NaRaIrH₆ [F4̄3m] | PET-MAD-S 1.6 (machine-learned potential) | lowest zone-center optical phonon frequency (negative if imaginary) 86.84 cm⁻¹
Ni2ZrGe2 [P4/nmm] | PET-OMat-S (machine-learned potential) | lowest zone-center optical phonon frequency (negative if imaginary) 71.29 cm⁻¹
La5PSb4 [I4/mmm] | DFT-PBEsol | lowest zone-center optical phonon frequency (negative if imaginary) 32.54 cm⁻¹
ordered Hg₀.₆Zn₀.₄Se₀.₄Te₀.₆ [Cm] | PET-OMAD-S (machine-learned potential) | lowest zone-center optical phonon frequency (negative if imaginary) 19.68 cm⁻¹
Y₃CuZn₂ [P4/mmm] | DFT-PBEsol | lowest zone-center optical phonon frequency (negative if imaginary) 74.44 cm⁻¹
HfFeRhAl [F-43m] | SevenNet-l3i5 (machine-learned potential) | lowest zone-center optical phonon frequency (negative if imaginary) 127.9 cm⁻¹
MgCoB [P4/nmm] | DFT-PBEsol | lowest zone-center optical phonon frequency (negative if imaginary) 203.8 cm⁻¹
HgGaSbTe [R3m] | DFT-PBEsol | lowest zone-center optical phonon frequency (negative if imaginary) 26.28 cm⁻¹
ordered Mg₂Si₀.₂₅Sn₀.₇₅ [Pm3̄m] | DFT-PBEsol | lowest zone-center optical phonon frequency (negative if imaginary) 74.82 cm⁻¹
KClF₂ [R3̄m] | DFT-PBEsol | lowest zone-center optical phonon frequency (negative if imaginary) 89.63 cm⁻¹
CoNi4Cu5 [C2/m] | MACE-MPA-0 (machine-learned potential) | lowest zone-center optical phonon frequency (negative if imaginary) 105.6 cm⁻¹
V₂Mo₂C₃ [C2/m] | PET-MAD-S 1.6 (machine-learned potential) | lowest zone-center optical phonon frequency (negative if imaginary) 162.0 cm⁻¹